Computed values

Task: estimate the r2SCAN+rVV10 result for Hg2GeS4 in I-4.
Answer: magnetic moment 0.00 μ_B/atom

Q: What does r2SCAN+rVV10 give for Cs2In3As in P6/mmm, no. 191?
A: The magnetic moment is 0.00 μ_B/atom.